RbRuO4 (Pnma) by DFT-r2SCAN (remark: the magnetic order is undecided) → total magnetic moment per atom 0.00 μB/atom
CsYZnF6 (Imma) by DFT-PBE → total magnetic moment per atom 0.00 μB/atom
HgTlSi5As3 (R3m) by r2SCAN+rVV10 → total magnetic moment per atom 0.00 μB/atom
ordered SO3I2Cl2 (P-1) by r2SCAN+D4 → total magnetic moment per atom 0.00 μB/atom
RbBeP (P6_3/mmc) by LAK → total magnetic moment per atom 0.00 μB/atom
MnOsO4 (I4_1md) by r2SCAN+U → total magnetic moment per atom 0.00 μB/atom
Cs3Br2Cl3 (P4/mmm) by DFT-r2SCAN → total magnetic moment per atom 0.00 μB/atom
NaLi2AgSe2 (Ibam) by DFT-r2SCAN → total magnetic moment per atom 0.00 μB/atom
LiCoSbO4 (P2_1/m) by r2SCAN+U → total magnetic moment per atom 0.00 μB/atom
KMn2HS2 (P4/mmm) by DFT-r2SCAN → total magnetic moment per atom 0.00 μB/atom
LiSrI3 (P3m1) by r2SCAN+rVV10 → total magnetic moment per atom 0.00 μB/atom
Li2NiAlO4 (P2/m) by r2SCAN+U → total magnetic moment per atom 0.00 μB/atom